Computed values

## GeP (No. 166), two-dimensional structure, 2-layer stack
rVV10 results
VBM depth below vacuum: 5.31 eV

## PdCo<sub>5</sub> (No. 164)
DFT (PBEsol) results
magnetization M: 1.45 Bohr magnetons per atom

## Mg3Pb4S3Se4 (Cm), Sb substituting for Se (site 4 of 4), 1 in 12
r2SCAN+rVV10 results
substitution energy: 2.51 eV

## AuCoRh<sub>2</sub>La<sub>6</sub> (No. 146), substitutional Pt on the Rh site (next to 1 Au and 6 La), substitution level 1/8
r2SCAN+SOC results
remark: doubtful: it includes the strain energy of another functional's geometry
substitution energy: -0.73 eV

## Zr3NiCu2Al3 (P-62m)
DFT (PBEsol) results
mean atomic volume: 16.0 A^3/atom

## Cd<sub>3</sub>PbSeTe<sub>3</sub> (No. 25), neutral Pb vacancy defect, supercell size: 32 atoms
HSE06 hybrid DFT results
remark: doubtful
computed widest band gap in the vicinity of the Fermi level: 1.413 eV
computed electronic gap between occupied and empty levels: 1.413 eV

## RbTeF<sub>6</sub>, film, in (11-20) orientation,, thickness ≈ 8 Å, indices referred to the ordered cell, Br substituted for the outermost F
HSE06 hybrid DFT results
work function φ: 7.08 eV

## ordered Ga<sub>0.75</sub>Al<sub>0.25</sub>P<sub>0.5</sub>Sb<sub>0.5</sub> (No. 160)
DFT (PBEsol) results
remark: without LO-TO splitting
highest phonon wavenumber at q = 0 (without LO–TO splitting): 422 cm-1

## GaCrInF<sub>6</sub> (No. 5), neutral Ga interstitial, 27-site supercell, all Δμ = 0 relative to the elemental phases
DFT (PBEsol) results
defect formation enthalpy ΔH<sub>f</sub>: 1.03 eV

## IrNb<sub>2</sub>Si<sub>2</sub>(100) surface (No. 127), 6.1 Å thick layer
r2SCAN meta-GGA results
average nearest-neighbor distance: 2.476 angstrom
film thickness measured between the outermost atomic centers: 5.084 angstrom
minimum distance between any two atoms: 2.349 angstrom

## Pt<sub>2</sub>FeW(100) surface (No. 139), 3.8 Å thick layer
HSE06 hybrid DFT results
magnetization M: 0.77 Bohr magnetons per atom

## Zn<sub>7</sub>Ta (No. 225), neutral interstitial O atom, 32-site supercell, μ_Ta at the Ta-rich limit
SevenNet-l3i5 (machine-learned potential) results
defect formation enthalpy ΔH<sub>f</sub>: -0.06 eV

## SnPb<sub>3</sub>Se<sub>3</sub>Te (No. 99)
r2SCAN meta-GGA results
unit cell dimension a: 4.398 angstrom
cell parameter along the c axis: 12.64 angstrom
density ρ: 7.503 g/cm3
average nearest-neighbor distance: 2.950 angstrom
minimum distance between any two atoms: 2.814 angstrom

## Ru<sub>2</sub>Ba<sub>3</sub>O<sub>7</sub> (No. 139), neutral Ru vacancy defect, supercell size: 24 atoms
r2SCAN meta-GGA results
average DOS within approximately ±0.4 eV of the Fermi level: 0.227 states/eV per atom
spin polarization near E<sub>F</sub>: 64.86 %
net spin magnetisation per cell: 6.835 μ_B
maximum site-projected spin moment: 1.522 μ_B

## Al<sub>2</sub>Pd (No. 225), substitutional Ti on the Al site, substitution level 1/32
PET-OMAD-S (machine-learned potential) results
substitution energy: 0.72 eV

## Y<sub>4</sub>BSe<sub>3</sub> (No. 65)
HSE06 hybrid DFT results
Debye temperature Θ<sub>D</sub> from the average sound velocity: 369.7 K

## Zn<sub>3</sub>Cd<sub>3</sub>S<sub>4</sub>Se<sub>2</sub>(100) surface (No. 5), 12.1 Å thick layer
rev-vdW-DF2 results
VBM depth below vacuum: 6.03 eV

## ordered ScP<sub>0.5</sub>As<sub>0.5</sub> (No. 166)
DFT (PBEsol) results
average DOS within approximately ±0.4 eV of the Fermi level: 0.159 states/eV per atom

## Au4AgSn, (010) film, about 13 Å thick (on the ordered crystal's own axes)
HSE06 hybrid DFT results
remark: doubtful
average DOS within approximately ±0.2 eV of the Fermi level: 0.189 states/eV per atom

## ordered Mg<sub>0.5</sub>Hg<sub>0.25</sub>Zn<sub>0.25</sub>S(11-20) surface (No. 156), 9.9 Å thick layer
DFT (PBEsol) results
surface energy σ: 0.44 J m-2

## monoclinic VInO<sub>4</sub> (No. 12), substitutional Nb on the In site (site 1 of 2), dopant: Nb, 12.5%
r2SCAN meta-GGA results
net spin magnetisation per cell: 2 μ_B
maximum site-projected spin moment: 0.633 μ_B

## Ir<sub>5</sub>Mg<sub>2</sub>B<sub>2</sub>Ge (No. 127), substitutional P on the B site, substitution level 1/8
HSE06 hybrid DFT results
average DOS within approximately ±0.4 eV of the Fermi level: 0.135 states/eV per atom

## HfMoCr4 (F-43m)
vdW-DF results
average DOS within approximately ±0.4 eV of the Fermi level: 1.107 states/eV per atom

## ZnCu<sub>2</sub>SiSTe<sub>3</sub> (No. 8)
evGW@r2SCAN results
computed widest band gap in the vicinity of the Fermi level: 0.854 eV
computed electronic gap between occupied and empty levels: 0.854 eV

## Rh<sub>4</sub>Mo (No. 87)
optB86b-vdW results
remark: doubtful: it includes the strain energy of another functional's geometry
E<sub>form</sub>: -0.14 eV/atom

## AuNaGe (No. 44), substitutional Pd on the Au site, substitution level 1/8
r2SCAN+SOC results
remark: doubtful: it includes the strain energy of another functional's geometry
substitution energy: 0.08 eV

## AlCo<sub>3</sub>Si<sub>5</sub>(100) surface (No. 15), 11.4 Å thick layer
r2SCAN meta-GGA results
work function φ: 4.96 eV

## Al<sub>3</sub>NiRh<sub>2</sub>(110) surface (No. 123), 8.4 Å thick layer
HSE06 hybrid DFT results
remark: doubtful: it includes the strain energy of another functional's geometry
surface energy σ: 1.85 J m-2

## Ag<sub>2</sub>CaGeS<sub>4</sub>(100) surface (No. 23), 13.5 Å thick layer
DFT (PBEsol) results
VBM depth below vacuum: 5.61 eV

## Ta5Si3 (Fmmm), Al substituting for Si (10-fold site), 1 in 12
PET-OMAD-S (machine-learned potential) results
substitution energy: 0.96 eV

## InRh<sub>3</sub>Mg<sub>2</sub>(010) surface (No. 65), 13.2 Å thick layer
HSEsol results
computed band gap: 0.00 eV

## TlSe-type In<sub>0.5</sub>Ga<sub>0.5</sub>Te(100) surface, 12.4 Å thick layer
HISS results
computed minimum direct band gap: 0.662 eV